clean copper (111) surface, tetrakis(tert-butoxo)hafnium adsorbed on a full inhibitor layer of ethanol (bound by EtOH → C2H5O* + ½ H2; 4.7 per nm²), lateral cell area: 1.48 nm² by r²SCAN+rVV10 (remark: the inhibitors move aside, over an unknown barrier) => nearest molecule-to-inhibitor H-H distance 2.18 Å, height of the precursor's Hf relative to the undisturbed layer's topmost non-H atom 3.3 Å, Q_Bader(adsorbate) -0.01 e
bare W(110), tetrakis(dimethylamido)hafnium adsorbed on a full inhibitor layer of thiophene (bound by thiophene → C4H4S*; 2.7 per nm²), 1.48 nm² cell by r²SCAN+rVV10 => nearest molecule-to-inhibitor H-H distance 2.08 Å, height of the precursor's Hf relative to the undisturbed layer's topmost non-H atom 3.4 Å, Q_Bader(adsorbate) -0.01 e
amorphous SiO₂ with 4.1 OH/nm², bis(ethylcyclopentadienyl)ruthenium adsorbed on a full inhibitor layer of trimethoxy(phenyl)silane (bound by SiPh(OMe)3 + H* → SiC8H11O2* + CH4O; 2.1 per nm²), less one molecule per cell,, lateral cell area: 1.45 nm² by r²SCAN+rVV10 (remark: one patch of a glass that a learned potential made; the reference layer relaxed to a lower form; the slab has a lower form) => nearest molecule-to-inhibitor H-H distance 2.23 Å, height of the precursor's Ru relative to the undisturbed layer's topmost non-H atom -1.6 Å, Q_Bader(adsorbate) 0.01 e
bare Ru(0001), tetrakis(tert-butoxo)hafnium adsorbed on a full inhibitor layer of (dimethylamino)trimethylsilane (bound by SiMe3(NMe2) → SiC5H14N* + ½ H2; 1.9 per nm²), 1.57 nm² cell by r²SCAN+rVV10 => nearest molecule-to-inhibitor H-H distance 2.04 Å, height of the precursor's Hf relative to the undisturbed layer's topmost non-H atom 2.1 Å, Q_Bader(adsorbate) -0.01 e
clean (100) surface of TiN, bis(ethylcyclopentadienyl)ruthenium adsorbed on a full inhibitor layer of ethanol (bound by EtOH → C2H5O* + ½ H2; 6.7 per nm²), lateral cell area: 1.78 nm² by r²SCAN+rVV10 => nearest molecule-to-inhibitor H-H distance 2.23 Å, height of the precursor's Ru relative to the undisturbed layer's topmost non-H atom 3.7 Å, Q_Bader(adsorbate) 0.00 e